r2SCAN run on orthorhombic silicon mononitride (No. 61) finished: ρ_calc = 2.96 g/cm3, formation energy ΔEcp relative to the most competing phases = 155 meV atom⁻¹, E_coh = 5.70 eV atom⁻¹; vs experiment: SiN (phase not stated): density = 3.17 g/cm³ (silicocyanogen, (Si2N2)x)
r2SCAN run on tetragonal Zr2Ge (No. 140) finished: ρ_calc = 7.05 g/cm3, formation energy ΔEcp relative to the most competing phases = -25 meV atom⁻¹, E_coh = 5.89 eV atom⁻¹, DOS at EF = 0.45 per eV per atom
PBEsol run on Sc2Ti11Mo8Pt3B24 (Pmmm) finished: ρ_calc = 7.51 g/cm3, formation energy ΔEcp relative to the most competing phases = 24 meV atom⁻¹, DOS at EF = 0.33 per eV per atom
r2SCAN run on tetragonal CuZn2AlTe4 (No. 121) finished: ρ_calc = 5.43 g/cm3, E_coh = 2.94 eV atom⁻¹
r2SCAN run on hexagonal Al2W3N6 (No. 193) finished: ρ_calc = 10.71 g/cm3, E_coh = 6.41 eV atom⁻¹
r2SCAN run on monoclinic CsCuHfS3 (No. 11) finished: ρ_calc = 5.27 g/cm3, formation energy ΔEcp relative to the most competing phases = 10 meV atom⁻¹, E_coh = 4.78 eV atom⁻¹
r2SCAN+U run on LuY8Mn7O24 (P-1) finished: ρ_calc = 5.91 g/cm3, formation energy ΔEcp relative to the most competing phases = 30 meV atom⁻¹
r2SCAN run on monoclinic Cs2Ba3Mo3Re2O20 (No. 9) finished: ρ_calc = 5.04 g/cm3, formation energy ΔEcp relative to the most competing phases = 21 meV atom⁻¹, E_coh = 5.67 eV atom⁻¹
r2SCAN run on trigonal LiB3N (No. 164) finished: ρ_calc = 2.25 g/cm3, formation energy ΔEcp relative to the most competing phases = 264 meV atom⁻¹, E_coh = 5.43 eV atom⁻¹
r2SCAN run on triclinic FeTi3O7 (No. 2) finished: ρ_calc = 4.49 g/cm3, formation energy ΔEcp relative to the most competing phases = 27 meV atom⁻¹, E_coh = 6.46 eV atom⁻¹
r2SCAN run on hexagonal ZnTa27WSi8N40 (No. 187) finished: ρ_calc = 11.64 g/cm3, formation energy ΔEcp relative to the most competing phases = 71 meV atom⁻¹, E_coh = 7.12 eV atom⁻¹, DOS at EF = 0.07 per eV per atom
r2SCAN run on Tb3Co2Ge3 (Cmcm) finished: ρ_calc = 8.79 g/cm3, formation energy ΔEcp relative to the most competing phases = 11 meV atom⁻¹, DOS at EF = 0.32 per eV per atom
r2SCAN+rVV10 run on GaAlTe2 (P63mc) finished: ρ_calc = 4.76 g/cm3, formation energy ΔEcp relative to the most competing phases = 2 meV atom⁻¹, E_coh = 3.38 eV atom⁻¹
r2SCAN run on Sr4AgO6 (C2/c) finished: ρ_calc = 5.52 g/cm3, formation energy ΔEcp relative to the most competing phases = 61 meV atom⁻¹, E_coh = 4.68 eV atom⁻¹
PBEsol run on epsilon-iron monosilicide (No. 198) finished: ρ_calc = 6.53 g/cm3, formation energy ΔEcp relative to the most competing phases = -91 meV atom⁻¹; vs experiment: density = 6.1 g/cm³ (300 K)
r2SCAN run on La2W3O12 (C2/c) finished: ρ_calc = 6.56 g/cm3, formation energy ΔEcp relative to the most competing phases = -1 meV atom⁻¹, E_coh = 6.74 eV atom⁻¹; vs experiment: density = 6570 kg/m³